First-principles data

beta-trisilicon tetranitride, Ti–Si defect pair (Ti_Si–Si_N), charge +2, spin 3/2, on the N site with 3 Si at a mean 1.74 Å, about Cs symmetry, nucleus: Si with 4 N at 1.73 to 1.75 Å, 4.14 Å from the atom with the most spin, mean of 2 alike; DD-PBE0 on HSE06 geometries (remark: the ground state is unsure; the isotropic part lacks core polarization); A_iso(²⁹Si) -6.06 MHz; ²⁹Si dipolar hyperfine coupling T (A∥ = a_iso + 2T) -0.50 MHz
hafnium(IV) silicate [I41/amd, tetragonal], Ti–Al defect pair (Ti_Hf–Al_Si), charge +1, spin 1, about C1 symmetry, nucleus: Si with 4 O at 1.60 to 1.65 Å, 3.47 Å from the atom with the most spin; DD-PBE0 on HSE06 geometries (remark: the isotropic part lacks core polarization); A_iso(²⁹Si) 7.32 MHz; ²⁹Si dipolar hyperfine coupling T (A∥ = a_iso + 2T) 0.28 MHz
4H-SiC [P63mc], B on C's site next to Si on C's site, 4H polytype, charge 0, spin 1/2, on the quasi-cubic site of C and the quasi-cubic site of C, about C1 symmetry, nucleus: Si with 3 C at 1.88 to 1.89 Å and 1 B at 1.98 Å, 1.98 Å from the atom with the most spin; DD-PBE0 on HSE06 geometries (remark: the isotropic part lacks core polarization); A_iso(²⁹Si) -74.2 MHz; ²⁹Si dipolar hyperfine coupling T (A∥ = a_iso + 2T) -15.1 MHz
corundum (aluminum(III) oxide), Si–Si defect pair (Si_Al–Si_Al), charge -1, spin 1/2, about C3 symmetry, nucleus: Si with 3 O at 1.79 Å and 1 Si at 2.15 Å, part of the defect and with the most spin; PBEsol on HSE06 geometries (remark: this charge is never the stable one; the isotropic part lacks core polarization); A_iso(²⁹Si) -1244 MHz; ²⁹Si dipolar hyperfine coupling T (A∥ = a_iso + 2T) -53.7 MHz
ordered Hf0.5Zr0.5O2 [Pc, monoclinic], Si–La defect pair (Si_Hf–La_Hf), polar orthorhombic phase, Hf and Zr in alternate (001) planes, charge 0, spin 1/2, about C1 symmetry, nucleus: Si with 4 O at 1.66 to 1.69 Å, part of the defect, 3.0 Å from the atom with the most spin; HSE06 hybrid DFT (remark: a lower, rearranged state exists; the isotropic part lacks core polarization); A_iso(²⁹Si) 12.3 MHz; ²⁹Si dipolar hyperfine coupling T (A∥ = a_iso + 2T) -0.42 MHz
c-elemental silicon, defect pair of vanadium in an interstitial position and a substitutional Au atom, charge +2, spin 1, about C2v symmetry, nucleus: Si with 3 Si at 2.35 to 2.39 Å, 1 V at 2.45 Å and 1 Au at 2.48 Å, 2.45 Å from the atom with the most spin, mean of 2 alike; PBEsol on HSE06 geometries (remark: the isotropic part lacks core polarization); A_iso(²⁹Si) 15.9 MHz; ²⁹Si dipolar hyperfine coupling T (A∥ = a_iso + 2T) 2.79 MHz
zirconium(IV) silicate [I41/amd, tetragonal], H–La defect pair (H_i–La_Zr), charge +1, spin 1/2, about C1 symmetry, nucleus: Si with 4 O at 1.61 to 1.67 Å, 2.99 Å from the atom with the most spin; DD-PBE0 on HSE06 geometries (remark: this charge is never the stable one; the isotropic part lacks core polarization); A_iso(²⁹Si) 14.6 MHz; ²⁹Si dipolar hyperfine coupling T (A∥ = a_iso + 2T) -0.61 MHz
zinc-blende Si0.5Ge0.5, substitutional Mn on the Si site, an ordered alloy, charge +1, spin 1, about Td symmetry, nucleus: Si with 4 Ge at 2.40 Å, 6.8 Å from the atom with the most spin, mean of 12 alike; DD-PBE0 on HSE06 geometries (remark: may be spin-contaminated; the isotropic part lacks core polarization); A_iso(²⁹Si) -0.89 MHz; ²⁹Si dipolar hyperfine coupling T (A∥ = a_iso + 2T) 0.17 MHz
monoclinic hafnium(IV) oxide, Si–Sc defect pair (Si_Hf–Sc_Hf), charge 0, spin 1/2, about C1 symmetry, nucleus: Si with 5 O at 1.67 to 1.84 Å, part of the defect, 1.73 Å from the atom with the most spin; r2SCAN on HSE06 geometries (remark: a lower, rearranged state exists; the isotropic part lacks core polarization); A_iso(²⁹Si) 21.3 MHz; ²⁹Si dipolar hyperfine coupling T (A∥ = a_iso + 2T) -0.37 MHz
cubic yttrium sesquioxide [Ia-3, cubic], vacancy–Si defect pair (V_O–Si_Y), charge +2, spin 1/2, on the Y site with 6 O at a mean 2.28 Å, about C1 symmetry, nucleus: Si with 4 O at 1.68 to 1.69 Å, part of the defect, 3.74 Å from the atom with the most spin; PBEsol on HSE06 geometries (remark: the isotropic part lacks core polarization); A_iso(²⁹Si) 2.89 MHz; ²⁹Si dipolar hyperfine coupling T (A∥ = a_iso + 2T) -0.32 MHz